{"formula": "In-Ga-Zn oxide (amorphous, 1:2:1 metal atomic ratio)", "case": "O atom (bonded to 1 In and 2 Ga at 1.85 to 2.14 Å), defect-free, melt-quenched sample 4", "xc": "HSE06 on r2SCAN geometries", "remark": "such values missed their lab check; a learned potential made the glass", "NQCC C_Q for ¹⁷O [MHz]": 5.02}
{"formula": "a-InGaZnO₄ (cooling rate 3 K/ps)", "case": "O atom (bonded to 1 In and 3 Ga; to 3 Ga without the defect; 2.63 Å from the defect) at an O vacancy (charge +2; the missing O was bonded to 2 In and 2 Ga; nearest metals Ga at 2.0 Å, Ga at 2.3 Å, In at 2.5 Å, In at 2.5 Å and Ga at 3.0 Å)", "xc": "HSE06 on r2SCAN geometries", "remark": "such values missed their lab check; a learned potential made the glass", "NQCC C_Q for ¹⁷O [MHz]": 1.90}
{"formula": "amorphous In-Zn oxide (In:Zn = 1:3)", "case": "O atom (bonded to 1 In and 3 Zn at 1.95 to 2.19 Å), defect-free, quenched sample 1", "xc": "DFT-r2SCAN", "remark": "such values missed their lab check; a learned potential made the glass", "NQCC C_Q for ¹⁷O [MHz]": 3.14, "electric field gradient asymmetry parameter": 0.47}
{"formula": "In-Ga-Zn oxide (amorphous, 3:1:2 metal atomic ratio)", "case": "O atom (bonded to 3 In and 1 Zn at 2.00 to 2.20 Å), defect-free, melt-quenched sample 2", "xc": "DFT-r2SCAN", "remark": "such values missed their lab check; a learned potential made the glass", "NQCC C_Q for ¹⁷O [MHz]": 0.55, "electric field gradient asymmetry parameter": 0.80}
{"formula": "amorphous In-Ga oxide (In:Ga = 2:1)", "case": "O atom (bonded to 3 In and 1 Ga at 2.04 to 2.26 Å), defect-free, quenched sample 2", "xc": "HSE06 on r2SCAN geometries", "remark": "such values missed their lab check; a learned potential made the glass", "NQCC C_Q for ¹⁷O [MHz]": -1.76}
{"formula": "amorphous indium zinc oxide with an atomic In:Zn ratio of 1:1", "case": "O atom (bonded to 2 In and 2 Zn; 3.35 Å from the defect) at interstitial H (charge -1; as a hydroxyl; nearest metals In at 2.6 Å, Zn at 2.6 Å, In at 2.6 Å, Zn at 2.7 Å and In at 2.9 Å)", "xc": "HSE06 on r2SCAN geometries", "remark": "such values missed their lab check; a learned potential made the glass; it may ionize in a larger cell; metals trap two of the electrons, and in HSE06 such forms are almost never as stable as charge +1; the sign means little, as η is near 1", "NQCC C_Q for ¹⁷O [MHz]": -1.28}
{"formula": "amorphous gallium zinc oxide with an atomic Ga:Zn ratio of 1:1", "case": "O atom (bonded to 2 Ga and 2 Zn; to 2 Ga and 1 Zn without the defect; 2.87 Å from the defect) at an O vacancy holding one H (charge +1; as H on metal; the missing O was bonded to 1 Ga and 3 Zn; nearest metals Zn at 1.7 Å, Zn at 1.8 Å, Zn at 2.6 Å, Ga at 3.2 Å and Ga at 3.2 Å)", "xc": "DFT-r2SCAN", "remark": "such values missed their lab check; a learned potential made the glass; includes a lasting rearrangement of the glass", "NQCC C_Q for ¹⁷O [MHz]": -4.40, "electric field gradient asymmetry parameter": 0.68}
{"formula": "In-Ga-Zn oxide (amorphous, 1:3:2 metal atomic ratio)", "case": "O atom (bonded to 2 Ga and 1 Zn; 3.17 Å from the defect) at an O vacancy holding one H (charge +1; as H on metal; the missing O was bonded to 1 In, 1 Ga and 1 Zn; nearest metals Zn at 1.7 Å, Ga at 2.0 Å, In at 2.6 Å, Ga at 3.1 Å and Ga at 3.2 Å)", "xc": "LAK on r2SCAN geometries", "remark": "such values missed their lab check; a learned potential made the glass", "NQCC C_Q for ¹⁷O [MHz]": 4.45}